Computed values

r²SCAN with HSE06's shift gives amorphous Si₀.₇₈Al₀.₂₂OxNy (N/(N+O) = 0.68) (remark: a learned potential made the glass) a computed Tauc gap of 4.96 eV and a refractive index at 633 nm of 1.887.